Task: estimate the HSE06 on r2SCAN geometries result for an In atom (neighbours O at 2.05, 2.13, 2.20, 2.21 and 2.37 Å; H at 2.20 Å; nearest metal In at 3.09 Å; 2.2 Å from the defect) at interstitial H (charge 0; as H on metal; nearest metals Zn at 1.7 Å, In at 2.2 Å, Zn at 2.6 Å, Ga at 3.0 Å and Ga at 3.2 Å) in amorphous In-Ga-Zn-O (In:Ga:Zn = 5:1:3) (remark: a learned potential made the glass; the structure isn't a minimum in HSE06; this form is never the stable one in HSE06).
Answer: net s spin on the atom (in its PAW sphere) -0.005 electrons, net p spin on the atom (in its PAW sphere) 0.002 electrons and net d spin on the atom (in its PAW sphere) 0.008 electrons

Task: estimate the r2SCAN+rVV10 result for a C atom (bonded to 3 H and C; C-C 1.50 Å) of intact adsorbed acetylacetone (enol) on clean Rh(111) (areal coverage of 1.01 per square nanometer).
Answer: shortest bond length C-H 1.09 Å, longest bond length C-H 1.10 Å and height above the adsorbate-free surface's top heavy atom 2.8 Å

Task: estimate the RPBE + transition-state theory with r2SCAN vibrations result for the Al vacancy on Al-terminated L12 Al3Sc(110) (bulk-truncated surface, most stable termination) (remark: the same calculation in r2SCAN missed its lab check on pure metals' adatoms).
Answer: log10 of the defect's own diffusion coefficient in cm²/s at 300 °C (along [001]) -8.0, log10 of the surface mass-transport diffusivity δD in cm³/s at 100 °C (along [001], stoichiometric crystal) -23.5, log10 of the surface mass-transport diffusivity δD in cm³/s at 300 °C (along [001], stoichiometric crystal) -18.6 and log10 of the surface mass-transport diffusivity δD in cm³/s at 400 °C (along [001], stoichiometric crystal) -17.2

Task: estimate the r2SCAN+rVV10 result for the reaction Si-Si + HF → Si-F + H-Si of one molecule with one Si-Si bond in silicon-rich hydrogenated amorphous silicon nitride (SiN:H) with 13% H (modelled as Si52N56H16) (at one 2.41 Å bond picked as typical, with the attacked Si bonded to 1 H, 2 N and 1 Si, and the leaving Si to 3 N and 1 Si at angles of 107°, 110° and 111° to the bond) (remark: this method missed its lab check on reaction energies; the glass is a bond-switching model).
Answer: reaction energy (from the free gas and the empty glass, negative if favourable) -1.01 eV